Simulation summary

Crystal & Case & Theory & Remark & Thermodynamic energy threshold E$_{thr}$ at 0 K [eV] \\
\hline
gas-phase ion-pair formation e⁻ + Al(EtCp)Me2 → AlMe2⁺ + EtCp⁻ + e⁻ & - & CCSD(T)//ωB97X-D3(BJ) & not checked against measurements & 7.85 \\
the gas-phase dissociative ionization e⁻ + Cu(nacnac)(PF3) → Cu(nacnac) + PF3⁺ + 2 e⁻ & nacnac: N,N'-dimethyl-2,4-pentanediiminato & r2SCAN-D4//ωB97X-D3(BJ) & not checked against measurements & 12.64 \\
gas-phase dissociative ionization e⁻ + BMe2(dmp) → BMe(dmp) + CH3⁺ + 2 e⁻ & dmp: 3-dimethylaminopropyl & PBE0-D3(BJ)//ωB97X-D3(BJ) & not checked against measurements & 13.86 \\
gas-phase dissociative ionization e⁻ + GeCl3(hfac) → GeCl2(hfac) + Cl⁺ + 2 e⁻ & hfac: hexafluoroacetylacetonato & PBE0-D3(BJ)//ωB97X-D3(BJ) & not checked against measurements & 15.77 \\
gas-phase dissociative electron attachment e⁻ + MnCp(NH2) → Mn(NH2) + Cp⁻ & - & CCSD(T)//ωB97X-D3(BJ) & not checked against measurements; a ground state's spin is unsure & 1.71 \\
gas-phase dissociative electron attachment e⁻ + SiF(OMe)3 → SiF(OMe)2⁻ + OCH3 & - & CCSD(T)//ωB97X-D3(BJ) & not checked against measurements & 3.73 \\
gas-phase dissociative ionization e⁻ + CoCp(CO)(NMe3) → CoCp(CO) + NMe3⁺ + 2 e⁻ & - & r2SCAN-D4//ωB97X-D3(BJ) & not checked against measurements; a ground state's spin is unsure & 8.11 \\
gas-phase dissociative electron attachment e⁻ + SbH2(OtBu) → SbH2⁻ + OtBu & - & PBE0-D3(BJ)//ωB97X-D3(BJ) & not checked against measurements & 1.29 \\
gas-phase dissociative ionization e⁻ + SiPhCl2 → SiPhCl⁺ + Cl + 2 e⁻ & - & CCSD(T)//ωB97X-D3(BJ) & not checked against measurements & 11.46 \\
gas-phase dissociative electron attachment e⁻ + CrCp(OH) → CrCp⁻ + OH & - & CCSD(T)//ωB97X-D3(BJ) & not checked against measurements & 3.74 \\
gas-phase dissociative electron attachment e⁻ + SeCl(NEt2) → Se(NEt2) + Cl⁻ & - & ωB97M-V//ωB97X-D3(BJ) & not checked against measurements & -1.04 \\
the gas-phase ion-pair formation e⁻ + Rh(CO)(NH3) → Rh(NH3)⁻ (as loosely held pieces) + CO⁺ + e⁻ & - & r2SCAN-D4//ωB97X-D3(BJ) & not checked against measurements & 16.41 \\
gas-phase dissociative electron attachment e⁻ + Mg(SiMe3)Cl → MgCl⁻ + SiMe3 & - & r2SCAN-D4//ωB97X-D3(BJ) & not checked against measurements & 0.79 \\
gas-phase ion-pair formation e⁻ + Ni(allyl)(hfac) → Ni(allyl)⁺ + hfac⁻ + e⁻ & hfac: hexafluoroacetylacetonato & B2GP-PLYP-D3(BJ)//ωB97X-D3(BJ) & not checked against measurements & 7.22 \\
gas-phase dissociative ionization e⁻ + WCp(CO) → WCp⁺ + CO + 2 e⁻ & - & CCSD(T)//ωB97X-D3(BJ) & not checked against measurements; a ground state's spin is unsure & 8.51 \\
gas-phase dissociative electron attachment e⁻ + SiCl3(hmds) → SiCl2(hmds) + Cl⁻ & hmds: bis(trimethylsilyl)amido & B2GP-PLYP-D3(BJ)//ωB97X-D3(BJ) & not checked against measurements & 1.09 \\
gas-phase dissociative ionization e⁻ + Si(NMe2)3(OH) → Si(NMe2)2(OH) + NMe2⁺ (rearranged) + 2 e⁻ & - & r2SCAN-D4//ωB97X-D3(BJ) & not checked against measurements & 9.86 \\
gas-phase ion-pair formation e⁻ + GaMe2(iPr-amd) → GaMe(iPr-amd)⁺ + CH3⁻ + e⁻ & iPr-amd: N,N'-diisopropylacetamidinato & PBE0-D3(BJ)//ωB97X-D3(BJ) & not checked against measurements & 8.29 \\
the gas-phase dissociative electron attachment e⁻ + Hf(OMe)3(OSiMe3) → Hf(OMe)3 + OSiMe3⁻ & - & r2SCAN-D4//ωB97X-D3(BJ) & not checked against measurements & 2.97 \\
gas-phase dissociative electron attachment e⁻ + Co(CO)2(NO)(thf) → Co(CO)2(thf)⁻ (as loosely held pieces) + NO & thf: tetrahydrofuran & ωB97M-V//ωB97X-D3(BJ) & not checked against measurements; spin-contaminated; a ground state's spin is unsure & 1.46 \\
gas-phase ion-pair formation e⁻ + ZrCl3(hmds) → ZrCl3⁻ + hmds⁺ (rearranged) + e⁻ & hmds: bis(trimethylsilyl)amido & ωB97M-V//ωB97X-D3(BJ) & not checked against measurements; a ground state's spin is unsure & 8.78 \\
gas-phase dissociative electron attachment e⁻ + YCp2H → YCpH + Cp⁻ & - & ωB97M-V//ωB97X-D3(BJ) & not checked against measurements & 2.92 \\
gas-phase ion-pair formation e⁻ + AlMe2(OCH2CF3) → AlMe2⁺ + OCH2CF3⁻ + e⁻ & - & CCSD(T)//ωB97X-D3(BJ) & not checked against measurements & 8.93 \\
the gas-phase dissociative ionization e⁻ + Sn(SMe)4 → Sn(SMe)3 + SMe⁺ (rearranged) + 2 e⁻ & - & r2SCAN-D4//ωB97X-D3(BJ) & not checked against measurements & 10.58 \\